Computed values

PBE predicts that a Zr_Ga center in rhombohedral Al₃GaO₆ (R3) (1 out of 4) (remark: doubtful: the moment doesn't fit the electron count, so bands are partly filled on this k-mesh) has a total spin magnetic moment of the cell of 0.639 μ_B and a maximum local spin moment of 0.428 μ_B.
rev-vdW-DF2 predicts that a Mo_Re center in tetragonal ReNCl₄ (I4) (1 out of 4) has a total spin magnetic moment of the cell of 0.998 μ_B and a maximum local spin moment of 0.153 μ_B.
PBE gives a Mg_Sc center in monoclinic Sc₂Ti₂O₇ (C2/m) (25% Mg substitution) a total spin magnetic moment of the cell of 1 μ_B and a maximum local spin moment of 0.158 μ_B.
PBE+rVV10L gives a Bi_Mo center in triclinic WMoSe₄ (P1̄) (1 out of 4) (remark: doubtful) a total spin magnetic moment of the cell of 0.001 μ_B and a maximum local spin moment of 0.000 μ_B.
LDA gives a Cd_Ga center in rhombohedral GaAlB₂N₄ (R3m) (1 out of 4) (remark: doubtful) a total spin magnetic moment of the cell of 0.343 μ_B and a maximum local spin moment of 0.038 μ_B.
LDA predicts that a Cl_O center (next to 2 Ge and 1 Si) in monoclinic SnGe₂SiO₈ (C2/m) (12.5% Cl substitution) (remark: doubtful) has a total spin magnetic moment of the cell of 0.000 μ_B and a maximum local spin moment of 0.000 μ_B.
rev-vdW-DF2 predicts that a neutral Cuᵢ center in trigonal WMo₃SSe₇ (P3m1) (36-atom supercell) (remark: doubtful) has a total spin magnetic moment of the cell of 0.021 μ_B and a maximum local spin moment of 0.003 μ_B.
PBE gives a neutral Va_Sc center in rhombohedral ScGaAl₂O₆ (R3) (40-atom supercell) (remark: doubtful) a total spin magnetic moment of the cell of 3 μ_B.
PBEsol+D3 predicts that a neutral Ga vacancy (6-fold site) in GaAlO3 (P1) (30-atom cell) has a total spin magnetic moment of the cell of 3 μ_B and a maximum local spin moment of 0.507 μ_B.
r2SCAN predicts that a Pb_Na center (site 1 of 4) in monoclinic Na₆Cl₅Br (P2/m) (1 out of 12) has a total spin magnetic moment of the cell of 1 μ_B and a maximum local spin moment of 0.547 μ_B.
PBE+D3(BJ) predicts that a Bi_Se center in trigonal WMoS₃Se (P3m1) (1 out of 4) (remark: doubtful: the moment doesn't fit the electron count, so bands are partly filled on this k-mesh) has a total spin magnetic moment of the cell of 0.613 μ_B and a maximum local spin moment of 0.083 μ_B.
revPBE+D3(BJ) predicts that a neutral Va_Sn center (next to 3 S and 3 Se) in rhombohedral Sn₄S₅Se₃ (R3m) (24-atom supercell) (remark: doubtful: the moment doesn't fit the electron count, so bands are partly filled on this k-mesh) has a total spin magnetic moment of the cell of 2.222 μ_B and a maximum local spin moment of 0.429 μ_B.
SCAN gives a neutral Va_Ge center (site 5 of 6) in monoclinic SnSi₅Ge₆ (Pm) (24-atom supercell) (remark: doubtful: the moment doesn't fit the electron count, so bands are partly filled on this k-mesh) a total spin magnetic moment of the cell of 0.505 μ_B and a maximum local spin moment of 0.042 μ_B.
PBEsol+D3(BJ) gives a neutral Rb vacancy in Rb3AuO2 (R-3c) (24-atom cell) a total spin magnetic moment of the cell of 1 μ_B and a maximum local spin moment of 0.103 μ_B.
PBE gives an Y_Ba center in rhombohedral BaSrF₄ (R3̄m) (1 out of 4) (remark: doubtful) a total spin magnetic moment of the cell of 0.111 μ_B and a maximum local spin moment of 0.003 μ_B.
r2SCAN predicts that a Ga_Mn center in rhombohedral MnZrO₃ (R3c) (1 out of 8) has a total spin magnetic moment of the cell of 4.002 μ_B and a maximum local spin moment of 4.463 μ_B.
vdW-DF-C09 gives a neutral F interstitial in SiO2 (P1) (24-atom cell) (remark: doubtful) a total spin magnetic moment of the cell of 0.359 μ_B and a maximum local spin moment of 0.334 μ_B.
PBEsol predicts that a Si_Al center in tetragonal CuAlCl₄ (P4̄2c) (1 out of 4) has a total spin magnetic moment of the cell of 0.999 μ_B and a maximum local spin moment of 0.225 μ_B.
LDA gives a Ga_Ge center in trigonal MgGe₂Br₆ (P3̄m1) (1 out of 8) (remark: doubtful: the moment doesn't fit the electron count, so bands are partly filled on this k-mesh) a total spin magnetic moment of the cell of 0.578 μ_B and a maximum local spin moment of 0.157 μ_B.
r2SCAN gives vanadium substituting for Zr in tetragonal Pb₂ZrTiO₆ (I4mm) (1 out of 4) a total spin magnetic moment of the cell of 1 μ_B and a maximum local spin moment of 0.957 μ_B.
PBE+D3 predicts that a neutral Va_Sb center in trigonal AlSb (P3m1) (36-atom supercell at +1% (0001) epitaxial strain) (remark: doubtful) has a total spin magnetic moment of the cell of 0.232 μ_B and a maximum local spin moment of 0.052 μ_B.
PBEsol gives a neutral Va_Ge center in γ-Mg₂GeO₄ (28-atom supercell) a total spin magnetic moment of the cell of 3.999 μ_B.
r2SCAN+D3(BJ) predicts that a N_O center (site 8 of 8) in rhombohedral VS₂O₈ (R3) (1 out of 24) has a total spin magnetic moment of the cell of 2 μ_B and a maximum local spin moment of 0.829 μ_B.
r2SCAN gives a La_Ca center in orthorhombic Ca₂BiNbO₆ (Amm2) (1 out of 8) a total spin magnetic moment of the cell of 1 μ_B and a maximum local spin moment of 0.078 μ_B.